We ran HSE06 on InSbSe (space group Cm) and found that its calculated least direct gap is 1.29 eV, its calculated band gap with spin-orbit coupling is 1.01 eV and its calculated least direct gap with spin-orbit coupling is 1.19 eV. When C2H4LiO5P (space group P21/c) is calculated with HSE06, the calculated least direct gap is 7.03 eV and the calculated band gap with spin-orbit coupling is 7.03 eV. When BaLaF6 (space group P-1) is calculated with HSE06, the calculated least direct gap is 2.82 eV. We ran r2SCAN+rVV10 on Li3HoEr2Te6 (space group C2/m) (remark: 4f levels left out) and found that its calculated least direct gap is 1.92 eV, its calculated band gap with spin-orbit coupling is 0.97 eV and its calculated least direct gap with spin-orbit coupling is 1.80 eV. We ran HSE06 on Ba₃PuZr₂O₉ (space group P3̄m1) and found that its calculated least direct gap is 3.76 eV. We ran HSE06 on potassium perbromate (KBrO₄) (space group Pnma) and found that its calculated least direct gap is 5.67 eV and its calculated band gap with spin-orbit coupling is 5.64 eV. We ran HSE06 on BaSnS₂ (space group P2₁/m) and found that its calculated least direct gap is 1.38 eV, its calculated band gap with spin-orbit coupling is 1.30 eV and its calculated least direct gap with spin-orbit coupling is 1.35 eV. Experiment gives BaSnS2 (monoclinic, P21/c) a band gap of 2.4 eV. When La₂SiCl₂ (space group R3̄m) is calculated with HSE06, the calculated least direct gap is 0.80 eV and the calculated band gap with spin-orbit coupling is 0.60 eV. When MnNbMoO₆ (space group P4₂nm) is calculated with HSE06, the calculated least direct gap is 1.88 eV. We ran HSE06 on K₄AuBr₂Cl (space group P2/m) and found that its calculated least direct gap is 3.82 eV, its calculated band gap with spin-orbit coupling is 3.74 eV and its calculated least direct gap with spin-orbit coupling is 3.74 eV. We ran HSE06 on ilmenite NiTiO3 (space group R-3) and found that its calculated least direct gap is 4.29 eV. When Na₄Zr₅O₁₂ (space group P3̄m1) is calculated with r2SCAN, the calculated least direct gap is 3.04 eV. We ran HSE06 on TlHg₂TcCl₈ (space group P1̄) and found that its calculated least direct gap is 1.97 eV. When Ba₇H₁₂I₂ (space group P6̄) is calculated with HSE06, the calculated least direct gap is 4.19 eV, the calculated band gap with spin-orbit coupling is 3.97 eV and the calculated least direct gap with spin-orbit coupling is 4.10 eV. When Na₂PaSb₂Se₆ (space group C2/m) is calculated with r2SCAN+rVV10, the calculated least direct gap is 0.75 eV and the calculated band gap with spin-orbit coupling is 0.52 eV. When AuSbO₄ (space group Cmmm) is calculated with HSE06, the calculated least direct gap is 2.67 eV, the calculated band gap with spin-orbit coupling is 2.67 eV and the calculated least direct gap with spin-orbit coupling is 2.71 eV.